Calculated properties

model SiOCH: methylated a-SiO2, 2.8 Si-CH3 nm⁻², 1.4 OH nm⁻², tetrakis(ethylmethylamido)hafnium adsorbed, 1.45 nm² slab cell, gas phase at 10 Pa by transition-state theory on rev-vdW-DF2//r2SCAN+rVV10 (remark: not checked against measurements; one patch of a glass that a learned potential made; the slab may have a lower form) => log10 of the equilibrium fractional coverage of the molecular (non-dissociated) precursor state at 250 °C, ignoring its reactions -7.6
a-Al2O3 (7.2 OH/nm²), methylsilane adsorbed, 1.11 nm² slab cell, gas phase at 10 Pa by transition-state theory on r2SCAN+rVV10 (remark: not checked against measurements; includes a surface proton's move; one patch of a glass that a learned potential made; the slab has a lower form) => log10 of the equilibrium fractional coverage of the molecular (non-dissociated) precursor state at 250 °C, ignoring its reactions -7.1
clean Ru(0001) surface, tricarbonyl(1,3-cyclohexadiene)ruthenium adsorbed on a full inhibitor layer of aniline (bound by aniline → C6H6N* + ½ H2; 1.9 per nm²), less one molecule per cell,, 1.57 nm² slab cell, gas phase at 10 Pa by transition-state theory on rev-vdW-DF2//r2SCAN+rVV10 (remark: not checked against measurements; with estimated vibrations) => log10 of the equilibrium fractional coverage of the molecular (non-dissociated) precursor state at 250 °C, ignoring its reactions 0.0
a-HfO2 (6.7 OH/nm²), dichlorobis(cyclopentadienyl)hafnium adsorbed, 1.19 nm² slab cell, gas phase at 10 Pa by transition-state theory on ωB97M-V//r2SCAN+rVV10 (remark: not checked against measurements; one patch of a glass that a learned potential made) => log10 of the equilibrium fractional coverage of the molecular (non-dissociated) precursor state at 250 °C, ignoring its reactions -0.3